- orthorhombic Zn5Pt3Sr2 (Ibam): r2SCAN meta-GGA average net Bader charge per Sr atom 1.42 e, average net Bader charge per Pt atom -1.23 e, average net Bader charge per Zn atom 0.17 e